At the LAK on r2SCAN geometries level, a Zn atom (bonded to 4 O; 2.28 Å from the defect) at interstitial H (charge +1; as a hydroxyl; nearest metals Zn at 2.2 Å, Zn at 2.3 Å, Zn at 2.4 Å, Zn at 2.5 Å and Zn at 2.6 Å) in a-In-Zn-O (cation ratio In:Zn = 1:5) (remark: such values missed their lab check; a learned potential made the glass) shows an electric quadrupole interaction constant C_Q(⁶⁷Zn) of -16.0 MHz.
According to r²SCAN, a Zn atom (bonded to 4 O; 2.79 Å from the defect) at interstitial H (charge +1; as a hydroxyl; nearest metals Ga at 2.4 Å, Ga at 2.5 Å, Zn at 2.8 Å, Zn at 2.8 Å and Ga at 3.0 Å) in a-Ga-Zn-O (cation ratio Ga:Zn = 1:1) (remark: such values missed their lab check; a learned potential made the glass) has an electric quadrupole interaction constant C_Q(⁶⁷Zn) of 23.6 MHz and a quadrupole asymmetry parameter η of 0.39.
At the r²SCAN level, a Zn atom (bonded to 4 O; 3.20 Å from the defect) at interstitial H (charge +1; as a hydroxyl; nearest metals Zn at 2.3 Å, Ga at 2.6 Å, Ga at 2.7 Å, In at 2.9 Å and Zn at 2.9 Å) in amorphous In-Ga-Zn oxide (In:Ga:Zn = 1:1:4) (remark: such values missed their lab check; a learned potential made the glass) shows an electric quadrupole interaction constant C_Q(⁶⁷Zn) of -13.6 MHz and a quadrupole asymmetry parameter η of 0.82.
At the r²SCAN level, a Zn atom (bonded to 5 O; 3.47 Å from the defect) at an O vacancy holding one H (charge -1; as H on metal; the missing O was bonded to 1 Ga and 2 Zn; nearest metals Zn at 1.3 Å, Zn at 2.0 Å, Ga at 2.7 Å, Ga at 3.2 Å and Ga at 3.4 Å) in a-Ga-Zn-O (cation ratio Ga:Zn = 1:2) (remark: such values missed their lab check; a learned potential made the glass; metals trap two of the electrons, and in HSE06 such forms are almost never as stable as charge +1) shows an electric quadrupole interaction constant C_Q(⁶⁷Zn) of -24.0 MHz and a quadrupole asymmetry parameter η of 0.69.
At the LAK on r2SCAN geometries level, a Zn atom (bonded to 4 O; 3.59 Å from the defect) at interstitial H (charge -1; as H on metal; nearest metals Ga at 1.6 Å, In at 2.3 Å, Zn at 2.7 Å, In at 2.8 Å and In at 3.3 Å) in amorphous phase of In-Ga-Zn-O with 3:2:1 cation stoichiometry (remark: such values missed their lab check; a learned potential made the glass; usually not the lowest form at this charge) shows an electric quadrupole interaction constant C_Q(⁶⁷Zn) of 28.1 MHz.
At the r²SCAN level, a Zn atom (bonded to 4 O; 3.97 Å from the defect) at interstitial H (charge -1; as a hydroxyl; nearest metals Ga at 2.5 Å, Zn at 2.5 Å, Zn at 2.5 Å, Ga at 3.0 Å and Ga at 3.0 Å) in amorphous Ga-Zn oxide (Ga:Zn = 2:1) (remark: such values missed their lab check; a learned potential made the glass; metals trap two of the electrons; includes a lasting rearrangement of the glass) shows an electric quadrupole interaction constant C_Q(⁶⁷Zn) of -21.1 MHz and a quadrupole asymmetry parameter η of 0.29.
At the r²SCAN level, a Zn atom (bonded to 3 O and 1 H; to 3 O without the defect; 1.70 Å from the defect) at interstitial H (charge -1; as H on metal; nearest metals Zn at 1.6 Å, Zn at 1.7 Å, Zn at 2.9 Å, Zn at 3.1 Å and Zn at 3.2 Å) in amorphous phase of In-Ga-Zn-O with 1:3:6 cation stoichiometry (remark: such values missed their lab check; a learned potential made the glass; usually not the lowest form at this charge; includes a lasting rearrangement of the glass) shows an electric quadrupole interaction constant C_Q(⁶⁷Zn) of -19.7 MHz and a quadrupole asymmetry parameter η of 0.23.
According to HSE06 on r2SCAN geometries, a Zn atom (bonded to 4 O; 3.76 Å from the defect) at an O vacancy holding two H (charge +2; as one H on metal and a hydroxyl; the missing O was bonded to 4 In; nearest metals In at 2.1 Å, In at 2.3 Å, In at 2.3 Å, In at 2.7 Å and Zn at 3.7 Å) in amorphous In-Zn oxide (In:Zn = 2:1) (remark: such values missed their lab check; a learned potential made the glass) has an electric quadrupole interaction constant C_Q(⁶⁷Zn) of 17.7 MHz.
At the r²SCAN level, a Zn atom (bonded to 3 O and 1 H; to 4 O without the defect; 1.94 Å from the defect) at an O vacancy holding one H (charge -1; as H on metal; the missing O was bonded to 4 Zn; nearest metals Zn at 1.7 Å, Zn at 1.7 Å, Zn at 1.9 Å, Zn at 2.3 Å and Zn at 3.2 Å) in a-In-Zn-O (cation ratio In:Zn = 1:2) (remark: such values missed their lab check; a learned potential made the glass; it may ionize in a larger cell; metals trap two of the electrons, and in HSE06 such forms are almost never as stable as charge +1) shows an electric quadrupole interaction constant C_Q(⁶⁷Zn) of -19.8 MHz and a quadrupole asymmetry parameter η of 0.74.
According to HSE06 on r2SCAN geometries, a Zn atom (bonded to 5 O; 2.84 Å from the defect) at interstitial H (charge -1; as a hydroxyl; nearest metals Zn at 2.4 Å, Zn at 2.4 Å, Zn at 2.4 Å, Ga at 2.6 Å and In at 2.7 Å) in amorphous phase of In-Ga-Zn-O with 5:1:6 cation stoichiometry (remark: such values missed their lab check; a learned potential made the glass; it may ionize in a larger cell; metals trap two of the electrons, and in HSE06 such forms are almost never as stable as charge +1; includes a lasting rearrangement of the glass) has an electric quadrupole interaction constant C_Q(⁶⁷Zn) of 20.2 MHz.
According to r²SCAN, a Zn atom (bonded to 4 O; 2.15 Å from the defect) at an O vacancy with one H 3.1 Å away (charge -1; as H on metal; the missing O was bonded to 1 Ga and 2 Zn; the metals nearest to the vacant site are Zn at 1.6 Å, Ga at 1.6 Å, Zn at 2.2 Å, Zn at 2.6 Å and In at 3.3 Å) in amorphous phase of In-Ga-Zn-O with 2:1:1 cation stoichiometry (remark: such values missed their lab check; a learned potential made the glass; the structure isn't a minimum in HSE06; it may ionize in a larger cell; metals trap two of the electrons, and in HSE06 such forms are almost never as stable as charge +1) has an electric quadrupole interaction constant C_Q(⁶⁷Zn) of -27.5 MHz and a quadrupole asymmetry parameter η of 0.46.
According to LAK on r2SCAN geometries, a Zn atom (neighbours O at 1.93, 1.97 and 2.01 Å; H at 1.65 Å; nearest metal Zn at 2.77 Å; 1.65 Å from the defect) at interstitial H (charge -1; as H on metal; nearest metals Zn at 1.6 Å, Ga at 1.7 Å, Ga at 3.5 Å, In at 3.5 Å and In at 3.6 Å) in amorphous phase of In-Ga-Zn-O with 1:1:2 cation stoichiometry (remark: such values missed their lab check; a learned potential made the glass; usually not the lowest form at this charge) has an electric quadrupole interaction constant C_Q(⁶⁷Zn) of 9.3 MHz and a quadrupole asymmetry parameter η of 0.43.
At the HSE06 on r2SCAN geometries level, a Zn atom (bonded to 3 O; 3.53 Å from the defect) at an O vacancy holding one H (charge +1; as H on metal; the missing O was bonded to 1 Ga and 3 Zn; nearest metals Ga at 1.8 Å, Zn at 2.0 Å, Zn at 2.5 Å, Zn at 2.7 Å and Ga at 3.2 Å) in a-Ga-Zn-O (cation ratio Ga:Zn = 1:5) (remark: such values missed their lab check; a learned potential made the glass) shows an electric quadrupole interaction constant C_Q(⁶⁷Zn) of 58.8 MHz.
According to HSE06 on r2SCAN geometries, a Zn atom (bonded to 5 O at 1.94 to 2.22 Å) in amorphous phase of In-Ga-Zn-O with 2:1:3 cation stoichiometry (quenched sample no. 5, free of defects) (remark: such values missed their lab check; a learned potential made the glass) has an electric quadrupole interaction constant C_Q(⁶⁷Zn) of -24.4 MHz.
At the HSE06 on r2SCAN geometries level, a Zn atom (with a share of the trapped electrons; neighbours O at 1.94, 1.97 and 2.00 Å; nearest metal Ga at 2.51 Å; 1.54 Å from the defect) at an O vacancy (charge 0; the missing O was bonded to 2 In and 1 Ga; nearest metals Zn at 1.5 Å, Ga at 1.8 Å, In at 2.2 Å, In at 2.4 Å and In at 3.7 Å) in amorphous phase of In-Ga-Zn-O with 1:2:1 cation stoichiometry (remark: such values missed their lab check; a learned potential made the glass) shows an electric quadrupole interaction constant C_Q(⁶⁷Zn) of 12.5 MHz and a quadrupole asymmetry parameter η of 0.76.
At the r²SCAN level, a Zn atom (bonded to 4 O at 1.90 to 1.99 Å) in amorphous phase of In-Ga-Zn-O with 1:4:1 cation stoichiometry (quenched sample no. 7, free of defects) (remark: such values missed their lab check; a learned potential made the glass) shows an electric quadrupole interaction constant C_Q(⁶⁷Zn) of -16.5 MHz and a quadrupole asymmetry parameter η of 0.83.
According to r²SCAN, a Zn atom (neighbours O at 1.89, 2.00, 2.02 and 2.06 Å; nearest metal In at 2.98 Å; 3.1 Å from the defect) at an O vacancy (charge +2; the missing O was bonded to 2 In and 1 Ga; nearest metals In at 2.0 Å, Ga at 2.1 Å, In at 2.7 Å, Zn at 3.1 Å and Ga at 3.1 Å) in amorphous phase of In-Ga-Zn-O with 4:1:1 cation stoichiometry (remark: such values missed their lab check; a learned potential made the glass) has an electric quadrupole interaction constant C_Q(⁶⁷Zn) of 30.8 MHz and a quadrupole asymmetry parameter η of 0.30.
At the LAK on r2SCAN geometries level, a Zn atom (bonded to 4 O; 2.91 Å from the defect) at an O vacancy with one H 3.7 Å away (charge +1; as H on metal; the missing O was bonded to 3 In and 1 Zn; the metals nearest to the vacant site are Zn at 1.6 Å, In at 2.1 Å, In at 2.6 Å, Zn at 3.0 Å and In at 3.0 Å) in amorphous phase of In-Ga-Zn-O with 5:1:3 cation stoichiometry (remark: such values missed their lab check; a learned potential made the glass) shows an electric quadrupole interaction constant C_Q(⁶⁷Zn) of -19.6 MHz.
According to r²SCAN, a Zn atom (bonded to 4 O; 3.68 Å from the defect) at interstitial H (charge -1; as a hydroxyl; nearest metals Ga at 2.6 Å, Ga at 2.7 Å, In at 2.9 Å, Ga at 3.0 Å and Ga at 3.4 Å) in InGaZnO4 (amorphous) (remark: such values missed their lab check; a learned potential made the glass; metals trap two of the electrons, and in HSE06 such forms are almost never as stable as charge +1; includes a lasting rearrangement of the glass) has an electric quadrupole interaction constant C_Q(⁶⁷Zn) of -10.9 MHz and a quadrupole asymmetry parameter η of 0.81.
According to r²SCAN, a Zn atom (bonded to 4 O; 3.48 Å from the defect) at an O vacancy holding one H (charge -1; as H on metal; the missing O was bonded to 3 In; nearest metals In at 1.9 Å, In at 2.0 Å, In at 3.4 Å, In at 3.5 Å and Zn at 3.5 Å) in a-In-Zn-O (cation ratio In:Zn = 5:1) (remark: such values missed their lab check; a learned potential made the glass; it may ionize in a larger cell; metals trap two of the electrons, and in HSE06 such forms are almost never as stable as charge +1) has an electric quadrupole interaction constant C_Q(⁶⁷Zn) of 24.5 MHz and a quadrupole asymmetry parameter η of 0.84.
According to r²SCAN, a Zn atom (bonded to 4 O; 3.94 Å from the defect) at an O vacancy (charge 0; the missing O was bonded to 4 Zn; nearest metals Zn at 1.2 Å, Zn at 1.5 Å, Zn at 2.6 Å, Zn at 3.0 Å and Zn at 3.0 Å) in a-In-Zn-O (cation ratio In:Zn = 1:3) (remark: such values missed their lab check; a learned potential made the glass; it may ionize in a larger cell; includes a lasting rearrangement of the glass) has an electric quadrupole interaction constant C_Q(⁶⁷Zn) of -12.6 MHz and a quadrupole asymmetry parameter η of 0.17.